Calculated properties

Compound  Symmetry  System  Functional  Remark  Result
alpha-TeVO<sub>4</sub>  -  +1.5% uniaxial strain along [100]  DFT-PBE  doubtful  direction-averaged hole mass m<sub>h</sub> (harmonic mean) 3.497 m_e
ordered HfSn<sub>0.5</sub>Si<sub>0.5</sub>O<sub>4</sub>  Pm  -  DFT-PBEsol  -  direction-averaged hole mass m<sub>h</sub> (harmonic mean) 1.850 m_e
cristobalite-type boron phosphate  I-4  -  DFT-PBEsol  doubtful  direction-averaged hole mass m<sub>h</sub> (harmonic mean) 3.679 m_e
Y<sub>3</sub>AlO<sub>6</sub>  Cm  -  DFT-PBE  doubtful  direction-averaged hole mass m<sub>h</sub> (harmonic mean) 2.761 m_e
LiAlTi<sub>2</sub>O<sub>6</sub>  Pmm2  at 3 GPa  DFT (LDA)  -  direction-averaged hole mass m<sub>h</sub> (harmonic mean) 2.291 m_e
KLiN₂Sn  P4̄m2  -0.5% biaxial strain in the (100) plane  DFT-PBEsol  -  direction-averaged hole mass m<sub>h</sub> (harmonic mean) 1.848 m_e; strain-induced change in total energy 0.428 meV atom⁻¹; mean in-plane stress (negative in compression) -0.622 GPa
ordered GaSe<sub>0.5</sub>S<sub>0.5</sub>  P6<sub>3</sub>mc  -  PBE+D3  -  direction-averaged hole mass m<sub>h</sub> (harmonic mean) 0.307 m_e
Li5PS4Cl2  Amm2  +1% biaxial strain in the (001) plane  DFT-PBEsol  doubtful  direction-averaged hole mass m<sub>h</sub> (harmonic mean) 1.466 m_e
ScCuO<sub>2</sub>  P3m1  -  DFT-r2SCAN  doubtful  direction-averaged hole mass m<sub>h</sub> (harmonic mean) 6.492 m_e
GaBN2  P-4m2  -  TASK  -  direction-averaged hole mass m<sub>h</sub> (harmonic mean) 0.486 m_e
ordered Ge<sub>0.5</sub>Si<sub>0.5</sub>O<sub>2</sub>  Cc  +2% biaxial strain in the (100) plane, other dimensions held  BLYP  doubtful  direction-averaged hole mass m<sub>h</sub> (harmonic mean) 7.877 m_e
BiAlO<sub>3</sub>  R3m  -  GLLB-SC  doubtful  direction-averaged hole mass m<sub>h</sub> (harmonic mean) 1.119 m_e
ordered Mg<sub>0.5</sub>Zn<sub>0.5</sub>SnO<sub>3</sub>  R3  -  mBJ  -  direction-averaged hole mass m<sub>h</sub> (harmonic mean) 2.169 m_e
spinel cadmium gallate  -  -  DFT-r2SCAN  -  direction-averaged hole mass m<sub>h</sub> (harmonic mean) 1.487 m_e
B<sub>2</sub>NAs  P-6m2  on the lattice of B2NP  rev-vdW-DF2  -  direction-averaged hole mass m<sub>h</sub> (harmonic mean) 0.074 m_e
Cs<sub>2</sub>LiBiBr<sub>6</sub>  Fm-3m  -  GLLB-SC  -  direction-averaged hole mass m<sub>h</sub> (harmonic mean) 1.559 m_e
ScInSi<sub>2</sub>O<sub>7</sub>  C2  -2% biaxial strain in the (010) plane  r2SCAN+rVV10  -  direction-averaged hole mass m<sub>h</sub> (harmonic mean) 2.277 m_e
Zr<sub>3</sub>Se<sub>2</sub>S<sub>4</sub>  P-1  -  DFT-PBEsol  -  direction-averaged hole mass m<sub>h</sub> (harmonic mean) 0.681 m_e
YNbO4  P-4m2  at 4 GPa  DFT-PBEsol  -  direction-averaged hole mass m<sub>h</sub> (harmonic mean) 1.327 m_e
ordered Al<sub>0.25</sub>Ga<sub>0.75</sub>N  P3m1  -2.25% uniaxial strain along [11-20]  DFT-r2SCAN  -  direction-averaged hole mass m<sub>h</sub> (harmonic mean) 0.553 m_e; strain-induced change in total energy 5.661 meV atom⁻¹; stress along the uniaxial loading direction (positive for tension) -7.369 GPa
SrPbO<sub>2</sub>  Pma2  -  DFT-r2SCAN  -  direction-averaged hole mass m<sub>h</sub> (harmonic mean) 0.327 m_e
Sc<sub>2</sub>Ge<sub>2</sub>Se<sub>5</sub>  P-3m1  -  DFT (LDA)  -  direction-averaged hole mass m<sub>h</sub> (harmonic mean) 0.773 m_e; arithmetic mean of the Voigt and Reuss shear moduli 25.61 GPa; Hill-averaged Young's modulus 64.68 GPa; elastic tensor component C<sub>11</sub> 109.7 GPa; elastic tensor component C<sub>12</sub> 28.75 GPa
ScBN<sub>2</sub>  P3m1  -  WC  -  direction-averaged hole mass m<sub>h</sub> (harmonic mean) 1.005 m_e
TiSiO4  Cmmm  -  PBE+U  -  direction-averaged hole mass m<sub>h</sub> (harmonic mean) 1.798 m_e; arithmetic mean of the Voigt and Reuss shear moduli 142.1 GPa; Hill-averaged Young's modulus 354.3 GPa; VRH Poisson's ratio 0.247; longitudinal wave velocity of the polycrystalline aggregate 10.14 km s⁻¹